[rev-vdW-DF2] NH adlayer on the Si/Ti-terminated Ti5Si3(0001) surface, surface cell area 1.44 nm² (remark: the surface itself rearranges; the program warned about an electronic state): work function at a coverage of 12.5 per nm² = 2.80 eV, average Bader charge per adsorbate at a coverage of 12.5 nm⁻² = -1.32 e, work function at a coverage of 14.6 per nm² = 2.72 eV, average Bader charge per adsorbate at a coverage of 14.6 nm⁻² = -1.35 e
[HSE06 ΔSCF on r2SCAN+rVV10 geometries] pristine β-Si3N4(0001), Cl atom (bonded to Si of the surface) of reacted HCl (split into Cl (on Si) and H (on N)), coverage = 0.67/nm2 (remark: its lab check passed, but had no case like this; the surface is metastable, as it has a lower form; other products may be lower): Cl 2p3/2 binding energy (referenced to the vacuum level of the adsorbate-free surface, calibrated to one measured line) = 204.90 eV
[PBEsol + defect scattering theory] cubic AlNi (space group No. 221), titanium substituting for nickel (remark: not checked against measurements; it's magnetic in only some functionals): residual resistivity per atomic percent in the dilute limit = 18.9 μΩ cm per at.%
[r2SCAN+rVV10] wurtzite GaN with 16.7% In on the cation sublattice, cell and ions relaxed to zero stress, single Ga40In8N48 SQS cell: crystal density = 6.351 g cm⁻³, effective polar phonon frequency (⊥ c) = 536 cm-1, effective polar phonon frequency along c = 512 cm-1